Calculated properties

Crystal	Case	Theory	Remark	Result
interstitial H at the coincidence interface of B20 CoSi(001) with Ti(0001)	one solute atom per 1.15 nm², matched at 6:15 surface cells, rotated by 0°, Ti strained by 3.4% and -0.5%	r2SCAN	this method missed its lab check; an idealized interface, with no sites tried inside the Ti; the partner has distorted; the host has moments that may be an artifact; the interface was relaxed in a higher electronic state; the conductor would break within itself first	Rice-Wang change in work of separation per solute atom, solute on the Ti fracture surface (negative if embrittling) -0.47 eV; change in work of separation per unit area (solute on the Ti fracture surface) -0.07 J/m²
Mn segregated at the Σ5 (310)[001] symmetric tilt grain boundary in bcc Mo	one solute atom per 0.78 nm²	RPBE	only its sign in r2SCAN was checked against measurements	Rice-Wang ΔW_sep per solute, most favorable free-surface site on either side of the fracture (< 0 embrittling) -0.68 eV